When CaRh (Pnma) is calculated with DFT-r2SCAN (remark: the magnetic order is undecided), the maximum on-site magnetic moment is 0.31 Bohr magnetons, the saturation magnetisation μ_0M_s is 0.07 T, the abs(P(E<sub>F</sub>)) is 8 % and the E(lowest non-FM order) − E(FM) is -1 meV per magnetic atom.